First-principles data

Calculations on cleavage on the (211) plane of SrO (Fm-3m) (with a stepped cut in a cell of 7.30 × 8.94 Å) with r²SCAN (remark: not checked against measurements; may depend on the slab's thickness) yield a relaxed work of separation (both faces together, for the lowest structure found in r2SCAN) of 2.63 J/m².